compound; space group; case; theory; remark; result
In2GaAs2Sb; I-4m2, tetragonal; Pb_In, substitution level 1/10; r²SCAN+rVV10+SOC; doubtful: it includes the strain energy of another functional's geometry; substitution energy 1.39 eV
CsIF; I4/mmm; -; HSE12; -; "calculated smallest direct gap 3.490 eV; hole mass (harmonic mean over directions) 1.569 m_e"
ordered Ga0.8Al0.2P0.8As0.2; I-4m2, tetragonal; neutral Ga_i, pure-element reservoirs, 50-atom supercell; LDA; doubtful: it includes the strain energy of another functional's geometry; formation energy 2.95 eV
ordered BiSb3Te4.5S1.5; Pm, monoclinic; -; MS0; doubtful: it includes the strain energy of another functional's geometry; energy of mixing from BiSb3S6 and BiSb3Te6 in the P21/m structure 12.98 meV/atom